[BEEF-vdW on rev-vdW-DF2 geometries] adsorbate-free Cu(111) surface, ordered monolayer of the sulfonic acid C6H6O3S (R-SO3H → RSO3* + ½ H2, R = phenyl), 4.55 × 10¹⁴ molecules/cm², 2 per cell (remark: not checked against measurements): ΔE_rxn per molecule (vs uncoated surface + gas, negative if favourable) = -0.84 eV, work function Φ of the uncoated substrate = 4.99 eV
[BEEF-vdW on rev-vdW-DF2 geometries] bare (001)-oriented monoclinic WO3 surface, ordered monolayer of the thiol C11H24OS (R-SH → RS* + H*, R = 11-hydroxyundecyl, H* on a surface anion), 3.69 × 10¹⁴ molecules/cm², 2 per cell (remark: not checked against measurements; protons moved, so the layer isn't quite the equation's product): ΔE_rxn per molecule (vs uncoated surface + gas, negative if favourable) = -1.35 eV
[rev-vdW-DF2] adsorbate-free W(110) surface, ordered monolayer of the phosphonic acid C8H19O3P (R-PO(OH)2 → RPO3* + H2, R = octyl), 3.54 × 10¹⁴ molecules/cm², 1 per cell (remark: not checked against measurements): ΔE_rxn per molecule (vs uncoated surface + gas, negative if favourable) = -3.89 eV, monolayer formation energy per unit area from the uncoated surface and the gas (negative if favourable) = -13.8 eV/nm², work function Φ of the uncoated substrate = 5.07 eV
[optB88-vdW on rev-vdW-DF2 geometries] bare Cu2O(111) surface, ordered monolayer of the thiol C6H5F9S (R-SH → RS* + H*, R = 1H,1H,2H,2H-perfluorohexyl, H* on a surface anion), 1.61 × 10¹⁴ molecules/cm², 1 per cell (remark: not checked against measurements; a non-stoichiometric surface may be more stable; includes a rearrangement of the surface): ΔE_rxn per molecule (vs uncoated surface + gas, negative if favourable) = -2.77 eV
[r2SCAN+rVV10 on rev-vdW-DF2 geometries] bare (-111)-oriented monoclinic HfO2 surface, ordered monolayer of the thiol C18H38S (R-SH → RS* + H*, R = octadecyl, H* on a surface anion), 4.58 × 10¹⁴ molecules/cm², 2 per cell (remark: not checked against measurements; protons moved, so the layer isn't quite the equation's product): ΔE_rxn per molecule (vs uncoated surface + gas, negative if favourable) = -2.79 eV
[rev-vdW-DF2] bare anatase TiO2(101), ordered monolayer of the thiol C6H6S (R-SH → RS* + H*, R = phenyl, H* on a surface anion), 5.17 molecules per nm², 2 per cell (remark: not checked against measurements): ΔE_rxn per molecule (vs uncoated surface + gas, negative if favourable) = -0.63 eV, monolayer formation energy per unit area from the uncoated surface and the gas (negative if favourable) = -3.3 eV/nm²
[BEEF-vdW on rev-vdW-DF2 geometries] adsorbate-free Mo(110) surface, ordered monolayer of the phosphonic acid C10H6F17O3P (R-PO(OH)2 → RPO3H* + ½ H2, R = 1H,1H,2H,2H-perfluorodecyl), 2.38 × 10¹⁴ molecules/cm², 1 per cell (remark: not checked against measurements): ΔE_rxn per molecule (vs uncoated surface + gas, negative if favourable) = -3.08 eV, work function Φ of the uncoated substrate = 4.80 eV
[rev-vdW-DF2] OH/NH-terminated β-Si3N4(0001) (6.0 and 6.0 nm⁻², respectively), ordered monolayer of the aminosilane C22H49NSi (O-H* + R-SiMe2(NMe2) → O-SiMe2R* + HNMe2, R = octadecyl), 2 × 10¹⁴ molecules/cm², 1 per cell (remark: not checked against measurements): ΔE_rxn per molecule (vs uncoated surface + gas, negative if favourable) = -2.14 eV, monolayer formation energy per unit area from the uncoated surface and the gas (negative if favourable) = -4.3 eV/nm²
[r2SCAN+rVV10 on rev-vdW-DF2 geometries] adsorbate-free Ta(110) surface, ordered monolayer of the carboxylic acid C19H38O2 (R-COOH → RCOO* + ½ H2, R = octadecyl), 3.72 × 10¹⁴ molecules/cm², 2 per cell (remark: not checked against measurements; a carboxylate has bent over, and binds through its carbon too): ΔE_rxn per molecule (vs uncoated surface + gas, negative if favourable) = -4.54 eV
[optB88-vdW on rev-vdW-DF2 geometries] bare α-Al2O3(0001), ordered monolayer of the carboxylic acid C13H10O2 (R-COOH → RCOO* + H*, R = biphenyl-4-yl, H* on a surface anion), 3.41 molecules per nm², 2 per cell (remark: not checked against measurements): ΔE_rxn per molecule (vs uncoated surface + gas, negative if favourable) = -3.33 eV
[rev-vdW-DF2] (0001)-oriented alpha-quartz SiO2 substrate with 9.7 geminal surface hydroxyls per nm², ordered monolayer of the silanetriol C11H24O3Si (O-H* + R-Si(OH)3 → O-Si(OH)2R* + H2O, R = undec-10-enyl), 3.25 × 10¹⁴ molecules/cm², 2 per cell (remark: not checked against measurements; the silanes aren't cross-linked; includes a rearrangement of the surface): ΔE_rxn per molecule (vs uncoated surface + gas, negative if favourable) = -1.11 eV, monolayer formation energy per unit area from the uncoated surface and the gas (negative if favourable) = -3.6 eV/nm²
[rev-vdW-DF2] adsorbate-free Ru(0001) surface, ordered monolayer of the sulfonic acid C18H38O3S (R-SO3H → RSO3* + ½ H2, R = octadecyl), 3.97 × 10¹⁴ molecules/cm², 1 per cell (remark: not checked against measurements): ΔE_rxn per molecule (vs uncoated surface + gas, negative if favourable) = -3.25 eV, monolayer formation energy per unit area from the uncoated surface and the gas (negative if favourable) = -12.9 eV/nm², work function Φ of the uncoated substrate = 5.37 eV
[r2SCAN+rVV10 on rev-vdW-DF2 geometries] bare Au(111), ordered monolayer of the thiol C10H5F17S (R-SH → RS* + ½ H2, R = 1H,1H,2H,2H-perfluorodecyl), 3.43 molecules per nm², 1 per cell (remark: not checked against measurements; without the metal adatoms that real thiolates bind; without the herringbone reconstruction): ΔE_rxn per molecule (vs uncoated surface + gas, negative if favourable) = -1.48 eV
[BEEF-vdW on rev-vdW-DF2 geometries] Si(100)-(2×1):H with one H per dimer Si, ordered monolayer of the alkene C8H3F5 (Si-H* + R-CH=CH2 → Si-CH2CH2R*, R = pentafluorophenyl), 3.38 × 10¹⁴ molecules/cm², 2 per cell (remark: not checked against measurements): ΔE_rxn per molecule (vs uncoated surface + gas, negative if favourable) = -1.67 eV